formula  functional  remark  E_ads(step foot) relative to the gas-phase atom (negative = exothermic) [eV]
one W adatom at the triangular-microfaceted B step of the Os(0001) surface  RPBE  the same calculation in r2SCAN+rVV10 missed its lab check on metal adatoms  -6.878